{"compound": "orthorhombic Ti3Ru6AlGe2", "space_group": "Immm, orthorhombic", "system": "(011) slab", "method": "r2SCAN", "surface energy [J/m2]": 2.81}
{"compound": "triclinic AgAu6Sc7O14", "space_group": "P-1, triclinic", "method": "r2SCAN", "energy of formation [eV/atom]": -2.45}
{"compound": "barite-type lead sulfate", "method": "r2SCAN", "hole self-trapping energy [eV]": 0.87, "depth of the self-trapped hole's level [eV]": 2.53}
{"compound": "monoclinic GdMg11FeSi11O36", "space_group": "Pm, monoclinic", "method": "HSE06", "computed band gap [eV]": 3.03}